Calculated properties

Calculations on the cubic HfO2 (110)/cubic Lu2Ti2O7 (110) heterojunction with r2SCAN+rVV10 with HSE06 band edges yield a valence band step from the substrate to the film of 0.54 eV and a conduction band step from the substrate to the film of 1.70 eV.
Calculations on interfacial selenium impurity on silicon lattice sites, PtSi(110) on Si(111) (1.3×10¹⁴ atoms/cm²) with DFT-r2SCAN (remark: an idealized interface; this method failed its lab check) yield an energy difference ΔE for Si-site substitution in the first PtSi atomic layer, measured from the main interface site of 0.00 eV and an energy at the Si site in bulk PtSi relative to the main interface site of 2.42 eV.
Calculations on Pt2Sn3 on O-terminated diamond(111) with DFT-r2SCAN yield an interfacial energy per unit area (γ_int) of -1.82 J/m^2.
Calculations on a VPd2 contact to α-Ga2O3 (0001) with r2SCAN with HSE06 band edges (remark: this method failed its lab check) yield a Schottky barrier Φn of 0.62 eV and a Schottky barrier Φp of 4.00 eV.